At the r2SCAN+rVV10 level, a neutral Pb atom on Si's site in clean Si(001)-2×1, with its top layer of P (2.36 nm² cell) shows a mean Pb–host bond distance with Pb in the 2nd atomic layer of 2.67 Å, a mean nearest-neighbour Pb–host distance in the third atomic layer, between dimer rows of 2.62 Å, an average length of the Pb–host bonds in the fourth atomic layer, in the trough between dimer rows of 2.61 Å, an average Pb bond length to host neighbours, layer 4 (under a dimer row) of 2.54 Å, a mean distance from lead in the sixth atomic layer to its bonded host neighbours of 2.57 Å and a ⟨d(Pb–host)⟩, layer 9 of 2.57 Å.